{"compound": "Y3C2S", "space_group": "P63/mmc, no. 194", "method": "PBEsol", "density [g/cm³]": 5.06, "energy above competing phases [meV/atom]": 159, "states at Fermi level [per eV per atom]": 0.47}